{"compound": "Ni15S32", "space_group": "C2/m", "method": "r2SCAN", "net magnetization [μB/atom]": 0.0}
{"compound": "NiBe", "space_group": "#198", "method": "r2SCAN", "bulk modulus B0 [GPa]": 185}